F_O defect in a-In-Ga-Zn-O with a cation ratio of In:Ga:Zn = 1:1:4, at an O site originally bonded to Zn at 1.99 Å, Zn at 2.03 Å, Zn at 2.04 Å, Zn at 2.09 Å, Fermi level at the conduction band minimum, against ½F2 and ½O2 / HSE06 (remark: a learned potential made the glass; not checked against measurements; one site in one model) / formation energy of the defect in the +1 charge state: -0.85 eV / formation energy of the defect in the -1 charge state: 0.57 eV
CH3CH2CHC adsorbate on Rh(211) / RPBE//rev-vdW-DF2 (remark: the same calculation in rev-vdW-DF2 missed its lab check) / ΔE_form (ref. CH4(g) and H2(g)): 3.89 eV
Ru(C2H4)Cp(CO)2 adsorbed on Ru(10-15) / RPBE//rev-vdW-DF2 (remark: the same calculation in rev-vdW-DF2 missed its lab check; some starts fell apart, so it may be short-lived) / formation energy relative to Ru(s), CH4(g), H2O(g) and H2(g): 10.86 eV
cyclo[CCH2CH2CHCCHCH2CH] adsorbed on Ir(111) / rev-vdW-DF2 (remark: this method missed its lab check) / ΔE_form (ref. CH4(g) and H2(g)): 6.33 eV
Cp adsorbed on Al/Ir-terminated IrAl(110) / optB88-vdW//rev-vdW-DF2 (remark: the same calculation in rev-vdW-DF2 missed its lab check) / ΔE_form (ref. CH4(g) and H2(g)): 4.82 eV
F on O's site in amorphous In-Zn oxide (In:Zn = 1:5), at an O site originally bonded to Zn at 1.94 Å, In at 2.09 Å, In at 2.25 Å, Fermi level at the conduction band minimum, against ½F2 and ½O2 / HISS (remark: a learned potential made the glass; not checked against measurements; one site in one model; may include the glass's own relaxation; includes a lasting rearrangement of the glass) / formation energy of the defect in the -1 charge state: 0.77 eV
N_O defect in a-In-Ga-Zn-O with a cation ratio of In:Ga:Zn = 1:1:2, at an O site originally bonded to Ga at 1.86 Å, Ga at 1.88 Å, Zn at 1.99 Å, Fermi level at the conduction band minimum, against ½N2 and ½O2 / HSE06 (remark: a learned potential made the glass; not checked against measurements, and a related check on crystals missed; one site in one model) / formation energy of the defect in the -1 charge state: 3.69 eV
nitrogen substituting for oxygen in amorphous InGaZnO4, at an O site originally bonded to Ga at 1.90 Å, Zn at 2.13 Å, In at 2.18 Å, In at 2.25 Å, Fermi level at the conduction band minimum, against ½N2 and ½O2 / DD-PBE0 (remark: a learned potential made the glass; not checked against measurements, and a related check on crystals missed; one site in one model) / formation energy of the defect in the +1 charge state: 6.24 eV / formation energy of the defect in the -1 charge state: 3.44 eV
Cl on O's site in amorphous In-Ga-Zn oxide (In:Ga:Zn = 4:1:1), mean over sites, Fermi level at the conduction band minimum, against ½Cl2 and ½O2 / r2SCAN (remark: a learned potential made the glass; not checked against measurements; some sites trap no further electrons) / formation energy of the defect in the +1 charge state: 1.47 eV
MoO(CH3)Cl3 adsorbed on Mo(111) / optB88-vdW//rev-vdW-DF2 (remark: the same calculation in rev-vdW-DF2 missed its lab check; some starts fell apart, so it may be short-lived) / formation energy relative to Mo(s), CH4(g), HCl(g), H2O(g) and H2(g): -6.32 eV
F_i defect in amorphous Ga-Zn oxide, cation ratio Ga:Zn = 5:1, at a site where it rests at charge -1 as a fluoride ion, with F bonded to Ga at 1.93 Å, Ga at 2.18 Å, Fermi level at the conduction band minimum, against ½F2 / HSE06 (relaxed in HSE06) (remark: a learned potential made the glass; not checked against measurements; one site in one model) / formation energy of the defect in the -1 charge state: -3.51 eV
CCHCHC on Al-terminated θ-CuAl2(001) / rev-vdW-DF2 (remark: this method missed its lab check) / ΔE_form (ref. CH4(g) and H2(g)): 5.39 eV
F_O defect in a-In-Ga-Zn-O with a cation ratio of In:Ga:Zn = 2:1:1, mean over sites, Fermi level at the conduction band minimum, against ½F2 and ½O2 / HISS (remark: a learned potential made the glass; not checked against measurements; some sites trap no further electrons) / formation energy of the defect in the +1 charge state: -0.49 eV
a-In-Ga-Zn-O (In:Ga:Zn = 4:2:3) containing an Cl_i defect, at a site where it rests at charge -1 as a chloride ion, with Cl bonded to Zn at 2.56 Å, In at 2.60 Å, Zn at 2.82 Å, In at 2.98 Å, Fermi level at the conduction band minimum, against ½Cl2 / HSE06 (relaxed in HSE06) (remark: a learned potential made the glass; not checked against measurements; one site in one model; includes a lasting rearrangement of the glass) / formation energy of the defect in the -1 charge state: -0.24 eV
near-interfacial nitrogen vacancy in the Si4O5N2/Si(001) system, 0.4 Å into the amorphous Si4O5N2 from interface 1, at a site bonded to 3 Si, Fermi level at the VBM of Si, against N2 molecules / HISS (remark: one site in one model; not checked against measurements) / formation energy, charge state 0: 4.34 eV / formation energy, charge state -1: 5.81 eV
CH3C(N)NCH2 adsorbate on Cu(111) / r2SCAN+rVV10//rev-vdW-DF2 (remark: the same calculation in rev-vdW-DF2 missed its lab check) / E_f [CH4(g)/NH3(g)/H2(g) reference]: 4.85 eV